When a surface Ga atom (bonded to 3 O, and to O of the adsorbate; 1.0 Å below the adsorbate-free surface's top heavy atom) beside adsorbed atomic O on amorphous InGaZnO4 with 6.9 OH per nm² (coverage 0.86 per nm²) is calculated with r2SCAN+rVV10 (remark: one small patch, and a learned potential made the glass; the surface is metastable, as it has a lower form; a bond of the surface opens), the smallest bond length d(Ga–O) is 1.80 Å, the max. Ga-O bond distance is 1.88 Å and the bond length between surface Ga and adsorbate O is 1.87 Å.